DFT results

Q: What does DFT-r2SCAN give for a neutral nickel-on-lanthanum antisite defect (Ni$_\text{La}$) in La$_{2}$NiGeO$_{6}$ in C2/m (30-atom host supercell) (remark: not the ground state)?
A: The mean radial shift ⟨Δr⟩ of the defect's first neighbours (negative if inward) is -0.177 Å and the max. displacement of host atoms is 0.257 Å.

Task: estimate the DFT-r2SCAN result for a neutral vacancy on the nickel sublattice (V$_\text{Ni}$) (next to 8 Al, 2 Ni and 2 Pt) in TiPtNi$_{3}$Al$_{5}$ in P1 (30-atom host supercell).
Answer: mean radial shift ⟨Δr⟩ of the defect's first neighbours (negative if inward) -0.018 Å and max. displacement of host atoms 0.158 Å

Task: estimate the DFT-r2SCAN result for a neutral vacancy on the selenium sublattice (V$_\text{Se}$) in MoCu$_{3}$Se$_{4}$ in P-43m (32-atom host supercell).
Answer: mean radial shift ⟨Δr⟩ of the defect's first neighbours (negative if inward) -0.222 Å and max. displacement of host atoms 0.285 Å

Task: estimate the DFT-r2SCAN result for a neutral vacancy on the germanium sublattice (V$_\text{Ge}$) (next to 4 Si) in Ge$_{3}$Si$_{4}$C$_{3}$ in Cm (30-atom host supercell).
Answer: mean radial shift ⟨Δr⟩ of the defect's first neighbours (negative if inward) -0.465 Å and max. displacement of host atoms 1.023 Å

Q: What does DFT-r2SCAN give for a neutral Sb vacancy (site 3 of 3) in Ga7As4Sb3 in Cm (28-atom cell)?
A: The mean radial shift ⟨Δr⟩ of the defect's first neighbours (negative if inward) is -0.144 Å and the max. displacement of host atoms is 0.645 Å.

Task: estimate the DFT-r2SCAN result for a neutral vacancy on the silver sublattice (V$_\text{Ag}$) in La$_{2}$AgSi in P2$_{1}$/m (32-atom host supercell).
Answer: mean radial shift ⟨Δr⟩ of the defect's first neighbours (negative if inward) 0.077 Å and max. displacement of host atoms 0.152 Å

Task: estimate the DFT-r2SCAN result for a neutral vacancy on the gallium sublattice (v$_\text{Ga}$) in V$_{6}$IrGa in Pm-3 (32-atom host supercell).
Answer: mean radial shift ⟨Δr⟩ of the defect's first neighbours (negative if inward) -0.014 Å and max. displacement of host atoms 0.022 Å

Task: estimate the DFT-r2SCAN result for a neutral vacancy on the carbon sublattice (V$_\text{C}$) (next to 2 Hf and 4 Ti) in HfTi$_{3}$C$_{2}$ in P-3m1 (36-atom host supercell).
Answer: mean radial shift ⟨Δr⟩ of the defect's first neighbours (negative if inward) 0.056 Å and max. displacement of host atoms 0.108 Å

Task: estimate the DFT-r2SCAN result for a neutral vacancy on the arsenic sublattice (V$_\text{As}$) (site 2 of 3) in Ga$_{3}$Al$_{4}$As$_{7}$ in R3 (28-atom host supercell).
Answer: mean radial shift ⟨Δr⟩ of the defect's first neighbours (negative if inward) -0.184 Å and max. displacement of host atoms 0.550 Å

Task: estimate the DFT-r2SCAN result for a neutral vacancy on the vanadium sublattice (v$_\text{V}$) in SrTiVO$_{5}$ in C2/c (32-atom host supercell).
Answer: mean radial shift ⟨Δr⟩ of the defect's first neighbours (negative if inward) 0.193 Å and max. displacement of host atoms 0.462 Å

Task: estimate the DFT-r2SCAN result for a neutral potassium-on-gold antisite defect (K$_\text{Au}$) in RbKAuSb in Ama2 (32-atom host supercell).
Answer: mean radial shift ⟨Δr⟩ of the defect's first neighbours (negative if inward) 0.177 Å and max. displacement of host atoms 0.444 Å

Task: estimate the DFT-r2SCAN result for a neutral palladium-on-platinum antisite defect (Pd$_\text{Pt}$) (site 1 of 2) in Ti$_{5}$Pt$_{4}$Pd in P4/mmm (40-atom host supercell).
Answer: mean radial shift ⟨Δr⟩ of the defect's first neighbours (negative if inward) 0.004 Å and max. displacement of host atoms 0.027 Å

Q: What does DFT-r2SCAN give for a neutral arsenic-on-calcium antisite defect (As$_\text{Ca}$) (10-fold site) in Ca$_{2}$Zn$_{2}$As$_{3}$ in P-1 (28-atom host supercell)?
A: The mean radial shift ⟨Δr⟩ of the defect's first neighbours (negative if inward) is -0.020 Å and the max. displacement of host atoms is 0.224 Å.

Task: estimate the DFT-r2SCAN result for a neutral aluminum-on-indium antisite defect (Al$_\text{In}$) (site 4 of 4) in In$_{4}$Al$_{2}$P$_{5}$Sb in P1 (48-atom host supercell).
Answer: mean radial shift ⟨Δr⟩ of the defect's first neighbours (negative if inward) -0.143 Å and max. displacement of host atoms 0.151 Å

Q: What does DFT-r2SCAN give for a neutral vacancy on the hafnium sublattice (V$_\text{Hf}$) (site 1 of 3) in Hf$_{3}$ZrN$_{4}$ in R3m (32-atom host supercell)?
A: The mean radial shift ⟨Δr⟩ of the defect's first neighbours (negative if inward) is 0.162 Å and the max. displacement of host atoms is 0.211 Å.

Q: What does DFT-r2SCAN give for a neutral vanadium-on-ruthenium antisite defect (site 1 of 2) in VWRu$_{6}$ in P-6m2 (24-atom host supercell)?
A: The mean radial shift ⟨Δr⟩ of the defect's first neighbours (negative if inward) is 0.014 Å and the max. displacement of host atoms is 0.247 Å.

Task: estimate the DFT-r2SCAN result for a neutral nickel-on-iron antisite defect (Ni$_\text{Fe}$) (next to 4 B, 8 Co, 2 Fe and 1 Ni) in Fe$_{3}$Co$_{4}$NiB$_{4}$ in Cmm2 (36-atom host supercell).
Answer: mean radial shift ⟨Δr⟩ of the defect's first neighbours (negative if inward) -0.006 Å and max. displacement of host atoms 0.042 Å

Q: What does DFT-r2SCAN give for a neutral nitrogen-on-gallium antisite defect (N$_\text{Ga}$) (4-fold site) in Ba$_{6}$Ga$_{5}$N in R-3c (24-atom host supercell)?
A: The mean radial shift ⟨Δr⟩ of the defect's first neighbours (negative if inward) is 0.016 Å and the max. displacement of host atoms is 0.156 Å.

Q: What does DFT-r2SCAN give for V<sub>Pt</sub><sup>0</sup> in PtPdRb<sub>2</sub>O<sub>4</sub> in No. 6 (32-atom cell)?
A: The mean radial shift ⟨Δr⟩ of the defect's first neighbours (negative if inward) is 0.358 Å and the max. displacement of host atoms is 0.389 Å.

Q: What does DFT-r2SCAN give for a neutral vacancy on the oxygen sublattice (V$_\text{O}$) (6-fold site) in Sr$_{2}$AlBiO$_{6}$ in I4/m (30-atom host supercell)?
A: The mean radial shift ⟨Δr⟩ of the defect's first neighbours (negative if inward) is 0.008 Å and the max. displacement of host atoms is 0.194 Å.

Task: estimate the DFT-r2SCAN result for a neutral In-on-P antisite (site 2 of 3) in In2PAs in Pmm2 (32-atom cell).
Answer: mean radial shift ⟨Δr⟩ of the defect's first neighbours (negative if inward) 0.175 Å and max. displacement of host atoms 0.210 Å

Q: What does DFT-r2SCAN give for a neutral vacancy on the cobalt sublattice (V$_\text{Co}$) in MgCoCuO$_{4}$ in Imma (28-atom host supercell)?
A: The mean radial shift ⟨Δr⟩ of the defect's first neighbours (negative if inward) is 0.226 Å and the max. displacement of host atoms is 0.344 Å.

Task: estimate the DFT-r2SCAN result for a neutral vacancy on the selenium sublattice (v$_\text{Se}$) (next to 2 Cr and 1 V) in V$_{2}$Cr$_{2}$GaSe$_{8}$ in Imm2 (26-atom host supercell).
Answer: mean radial shift ⟨Δr⟩ of the defect's first neighbours (negative if inward) 0.163 Å and max. displacement of host atoms 0.224 Å

Q: What does DFT-r2SCAN give for Cu<sub>Sn</sub><sup>0</sup> in SnCuAg<sub>2</sub>Se<sub>4</sub> in No. 82 (32-atom cell)?
A: The mean radial shift ⟨Δr⟩ of the defect's first neighbours (negative if inward) is -0.201 Å and the max. displacement of host atoms is 0.205 Å.